Task: estimate the r2SCAN with HSE06 band edges result for vanadium substituting for gallium in Bi3Ga5O12 (Ia-3d) (24d (0.38, 0, 0.25), at the defect's most favourable chemical potentials) (remark: further charges may be stable).
Answer: defect formation energy at mid-gap 0.99 eV